Computed values

formula  space group  functional  remark  enthalpy of mixing ΔH_mix from the P4/mmm end members Sr₂MoCrO₆ and Sr₂WCrO₆ [meV atom⁻¹]
Sr4MoWCr2O12  I4/mmm  DFT-PBE  not the ground state; doubtful: it includes the strain energy of another functional's geometry  -4.866